[DFT (r2SCAN)] RuNi3Si8 (Cmmm), neutral Si vacancy (next to 2 Ni, 2 Ru and 6 Si), 24-atom cell, from the pure elements (remark: doubtful: it includes the strain energy of another functional's geometry): formation energy = 1.3 eV
[HSE06@PBE] Hf1 O4 Si1(010) surface (Cmmm, #65), film thickness 16.4 Å: theoretical smallest direct gap = 3.409 eV